At the r2SCAN level, the (121) surface of NiS [P42/m] (no spin) shows a specific surface energy of 0.85 J m-2.
At the r2SCAN level, Ti2ON [#189] shows a mass density of 5.03 g/cm³, a formation energy with respect to competing phases of 136 meV per atom, a cohesive energy E_c of 6.49 eV atom⁻¹ and a Fermi-level density of states of 0.54 per eV per atom.
According to PBE0, La23RuO24(O2)12 [#6] (remark: the magnetic order is undecided) has a net magnetization of 0.04 μB per atom.
At the r2SCAN level, the (101) face of Eu2Te4O11 [#15] shows a specific surface energy of 0.35 J m-2.
According to r2SCAN, Sc2ZrMoN4 [#13] has a net magnetization of 0.00 μB per atom.
According to r2SCAN, CdPoO3 [#148] has a formation enthalpy of -1.15 eV atom⁻¹.
According to r2SCAN, La8Ti7SnRuSb7O48 [#149] (remark: the magnetic order is undecided) has a net magnetization of 0.04 μB per atom.
At the r2SCAN, against HSE06's band edges level, a substitutional Al impurity at the Si site (Al_{Si}) in NaInSi2P4 [#82] shows a donor level below the CBM of 0.64 eV, an E_A − E_V of 1.00 eV, an ionisation energy of the defect's deepest level with respect to the closer band edge of 0.64 eV, a photon energy ħω_max at the maximum of the defect emission band of 0.92 eV and a classical barrier for nonradiative carrier capture of 1.36 eV.
At the r2SCAN+rVV10 level, K3ScBr6 [C2/c] shows a compression modulus of 18 GPa.
According to a learned potential, on slabs that it relaxed and DFT didn't, Cs2InAsTe [#57] has an area-weighted surface energy of the Wulff shape (MLIP-relaxed slabs, no DFT relaxation) of 0.27 J m-2, a relative area of the predominant {hkl} family on the equilibrium crystal shape (ECS), from MLIP-optimized slabs without DFT reoptimization of 31 %, a flatness of the equilibrium crystal shape from slabs relaxed with a machine-learning potential rather than DFT of 1.18, an elongation of the Wulff construction from slabs optimized with a machine learning interatomic potential but not with DFT of 1.99 and an ECS sphericity from MLFF-relaxed slabs without DFT relaxation of 0.86.
At the r2SCAN level, AcNi2Sb2 [P4/nmm] shows a net magnetization of 0.00 μB per atom.
At the r2SCAN level, Rh2CoSi [#225] shows a mass density of 9.65 g/cm³, a formation energy with respect to competing phases of 91 meV per atom, a cohesive energy E_c of 5.54 eV atom⁻¹ and a Fermi-level density of states of 0.48 per eV per atom.